Simulation summary

YZrCo<sub>6</sub>B<sub>4</sub> in #191
functional: DFT (PBEsol)
remark: doubtful: it includes the strain energy of another functional's geometry
mixing energy relative to YCo<sub>3</sub>B<sub>2</sub> and ZrCo<sub>3</sub>B<sub>2</sub> in the P6/mmm structure: 6.303 meV atom⁻¹